Calculated properties

When a neutral S atom on Si's site in H-terminated Si(001)-(2×1) under +1.5% in-plane strain (2.44 nm² supercell) is calculated with r2SCAN+rVV10 (remark: this method missed its lab check; may include the trapping of the dopant's carrier), the segregation energy from the ninth atomic layer to the fourth atomic layer (between the dimer rows) (negative if favourable) is 0.12 eV, the segregation energy from the ninth atomic layer to the fourth atomic layer (under a dimer row) (negative if favourable) is -0.03 eV, the segregation energy from the ninth atomic layer to the sixth atomic layer (negative if favourable) is -0.02 eV and the segregation energy from the ninth atomic layer to the top atomic layer, with that site's H gone to the gas as ½ H2 (negative if favourable) is -1.25 eV.